Calculated properties

Task: estimate the MS-PBEl result for the rhombohedral NiTaSi(10-11) surface (R-3m) (13.2 Å thick film).
Answer: E_vac − EF 4.61 eV

Q: What does DFT-HSE06 give for the orthorhombic CuCo6Ti5(001) surface (Immm) (12.1 Å thick film)?
A: The E_vac − EF is 4.57 eV.

Q: What does DFT-r2SCAN give for the hexagonal Sn3PtIr2La3(10-10) surface (P-62m) (19.4 Å thick film)?
A: The E_vac − EF is 2.72 eV.

Task: estimate the AM05 result for the (010) surface of PtSeTe (P21/m) (9.8 Å film).
Answer: E_vac − EF 4.88 eV

Q: What does DFT-r2SCAN give for a (100)-oriented film of NiPtFeMo (~7 Å thick) (remark: doubtful)?
A: The E_vac − EF is 4.69 eV.

Task: estimate the r²SCAN+rVV10 result for the rhombohedral NiFe4(10-11) surface (R-3m) (8.4 Å thick film).
Answer: E_vac − EF 4.37 eV

Task: estimate the r²SCAN+SOC result for the (100) surface of LaRhSiN (P4/nmm) (7.9 Å film).
Answer: E_vac − EF 3.18 eV

Q: What does DFT-r2SCAN give for a (110)-oriented film of GaZnPdRh (ca. 8 Å thick, outermost gallium exchanged for aluminum)?
A: The E_vac − EF is 4.87 eV.

Task: estimate the DFT-r2SCAN result for the tetragonal PtCoIr2(110) surface (P4mm) (3.8 Å thick film) (remark: doubtful).
Answer: E_vac − EF 5.40 eV

Task: estimate the DFT-HSE06 result for the tetragonal AlPt5Mg4(110) surface (P4/mmm) (8.3 Å thick film).
Answer: E_vac − EF 4.20 eV

Q: What does r²SCAN+rVV10 give for the (001) surface of Ta6Cr5Mn (Immm) (19.4 Å film)?
A: The E_vac − EF is 4.89 eV.

Task: estimate the DFT-r2SCAN result for the orthorhombic CdPb2Te3(001) surface (Immm) (6.6 Å thick film).
Answer: E_vac − EF 4.29 eV

Task: estimate the DFT-HSE06 result for the tetragonal Ir3Zr2Mg(110) surface (P4/mmm) (9.3 Å thick film).
Answer: E_vac − EF 4.43 eV

Q: What does DFT-HSE06 give for the cubic Nb3Ti(110) surface (Fm-3m) (13.8 Å thick film)?
A: The E_vac − EF is 4.61 eV.

Q: What does r²SCAN+SOC give for the (10-10) surface of Sr2PtIn6 (P-3m1) (11.2 Å film)?
A: The E_vac − EF is 3.08 eV.

Q: What does DFT-r2SCAN give for the tetragonal PbYb(110) surface (P4/mmm) (7.5 Å thick film)?
A: The E_vac − EF is 3.55 eV.

Task: estimate the r²SCAN+rVV10 result for the trigonal NiPtCo2Fe2(11-20) surface (P-3m1) (8.1 Å thick film).
Answer: E_vac − EF 5.01 eV

Task: estimate the DFT-PBEsol result for the tetragonal Al2PdMn(110) surface (P4/mmm) (8.0 Å thick film).
Answer: E_vac − EF 4.81 eV

Q: What does OFR2 give for the monoclinic Al2Zn3Mg2(110) surface (C2/m) (11.1 Å thick film)?
A: The E_vac − EF is 3.62 eV.

Task: estimate the r²SCAN+SOC result for the (010) surface of HfW3C4 (C2/m) (7.8 Å film).
Answer: E_vac − EF 4.17 eV

Q: What does DFT-PBEsol give for the tetragonal PdBaSiGe2(100) surface (I4mm) (4.5 Å thick film)?
A: The E_vac − EF is 3.63 eV.

Task: estimate the DFT-HSE06 result for the (110) surface of VPt8 (I4/mmm) (17.6 Å film).
Answer: E_vac − EF 5.40 eV

Q: What does DFT-HSE06 give for the cubic SnInZn(110) surface (F-43m) (4.6 Å thick film)?
A: The E_vac − EF is 4.13 eV.

Q: What does DFT-HSE06 give for the tetragonal NiFe3Mn(110) surface (I4mm) (7.9 Å thick film) (remark: doubtful)?
A: The E_vac − EF is 4.66 eV.

Task: estimate the r²SCAN+rVV10 result for the tetragonal Al5Co2Ta(100) surface (I4/mmm) (7.8 Å thick film).
Answer: E_vac − EF 4.69 eV

Task: estimate the DFT-r2SCAN result for the orthorhombic Ni2Y3Si2(100) surface (Immm) (4.0 Å thick film).
Answer: E_vac − EF 3.51 eV

Q: What does DFT-r2SCAN give for a (010)-oriented film of IrTiHf2O8 (~10 Å slab cut parallel to {110} of the tetragonal parent structure, with Se occupying the outermost O sites)?
A: The E_vac − EF is 5.56 eV.

Q: What does DFT-HSE06 give for the (100) surface of BaZnBiSb (I4/mmm) (6.8 Å film)?
A: The E_vac − EF is 3.74 eV.

Q: What does DFT-HSE06 give for the tetragonal ZnRh2Mo(110) surface (P4/mmm) (5.9 Å thick film) (remark: doubtful: the k-mesh, or the interpolation on it, may be too coarse)?
A: The E_vac − EF is 4.64 eV.

Task: estimate the DFT-HSE06 result for the monoclinic AlZnNi4(100) surface (C2/m) (7.6 Å thick film).
Answer: E_vac − EF 4.39 eV

Task: estimate the DFT-r2SCAN result for the tetragonal ordered PdGe0.5Si0.5(110) surface (P4mm) (19.3 Å thick film).
Answer: E_vac − EF 4.68 eV

Q: What does DFT-PBEsol give for the orthorhombic CrV11(010) surface (Cmmm) (18.8 Å thick film)?
A: The E_vac − EF is 4.89 eV.